DFT results

Task: estimate the r2SCAN+rVV10 result for P63/mmc Er(10-10) on Pnma GeS(100) (remark: this method failed a lab check: work of separation).
Answer: interface separation energy 2.37 J/m2

Task: estimate the r2SCAN with HSE06 band edges result for a Ba3Ru/amorphous SiO2 stack (remark: a learned potential made the glass; doubtful).
Answer: hole injection barrier 6.475 eV

Task: estimate the r2SCAN+rVV10 result for a film of Re(0001) on HfO2(101) (tetragonal zirconia structure) (remark: this method failed a lab check: a work of adhesion's change between two substrates).
Answer: work of interfacial separation per unit area 1.51 J/m2, adhesion work (no more than twice the surface energy of the metal) 1.51 J/m2 and contact angle 122 °

Q: What does r2SCAN give for a Ru3Tl/amorphous Al2O3 stack (remark: a learned potential made the glass)?
A: The work function of the separated electrode is 4.126 eV and the unrelaxed work of separation is 0.524 J/m2.

Task: estimate the r2SCAN+rVV10 with HSE06 band edges result for Pca21 ZrO2(100) on R-3m Bi2Se3(0001).
Answer: E_v(ZrO2) - E_v(Bi2Se3) -1.99 eV

Q: What does r2SCAN+rVV10 give for hexagonal MoTe2(0001) deposited on As2SO6(001)?
A: The interface separation energy is 0.24 J/m2, the closest atomic contact across the interface is 3.37 Å and the interfacial dipole is 0.06 eV.

Q: What does r2SCAN with HSE06 band edges give for V on InAs(110) (remark: this method failed a lab check: a barrier's change between two contacts on one III–V crystal; this method failed a lab check: a barrier's change between two nitrides or other such compounds on Si or Ge)?
A: The electron injection barrier is -0.37 eV and the hole injection barrier is 0.62 eV.

Q: What does r2SCAN give for Sc3CoC4 on CdTe(001)?
A: The interfacial energy per unit area (γ_int) is -0.20 J/m2.